Calculated properties

compound & space group & functional & net spin moment [Bohr magnetons per atom] \\
\hline
Li$_2$AuP & Pnma & HSE06 & 0.00 \\